Interstitial oxygen paired with a titanium dopant on an indium site in bixbyite indium oxide (Ia-3, cubic) (S = 1/2 center of charge 0 and roughly C1 symmetry, on the In site coordinated by 6 O at 2.19 Å on average) was studied in PBEsol on HSE06 geometries (remark: this charge is never the stable one), where its spin population summed over all In atoms equals 0.00 electrons, its spin population summed over all O atoms equals 1.04 electrons and its spin population summed over all Ti atoms equals -0.04 electrons.